DFT results

| Formula | Symmetry | Method | Remark | Highest-frequency Γ mode without LO–TO splitting [1/cm] |
|---|---|---|---|---|
| LiSr2AgAs2 | P-6m2 | MACE-MPA-0 (machine-learned potential) | without LO-TO splitting | 332 |